compound, space group, functional, ρ0 × λ (∥ c) [10⁻¹⁶ Ω m²]
Cu3ZnAl2, "P4/mmm, No. 123", DFT (PBEsol), 13.74